Computed values

ZrO2(001) thin-film capacitor (monoclinic P21/c phase, Pt(110) electrodes, short-circuited), 8 cation planes thick, clamped to the polar phase's lattice, twofold axis a along the polar phase's long axis, fcc Pt strained to fit the film, abrupt single-domain model, at the narrower of its two interfaces by r2SCAN+rVV10 (remark: not checked against measurements; the electrode is strained by up to 5.3%; an electrode reconstructed) -> O(film)–Pt(electrode) contacts per unit interface area 8.8 per nm², length of the shortest contact between oxygen in the film and platinum in the electrode 2.01 Å, average length of interfacial contacts between O atoms of the film and Pt atoms of the electrode 2.16 Å, Zr(film)–Pt(electrode) contacts per unit interface area 21.3 per nm², length of the shortest contact between zirconium in the film and platinum in the electrode 2.73 Å, average length of interfacial contacts between Zr atoms of the film and Pt atoms of the electrode 3.26 Å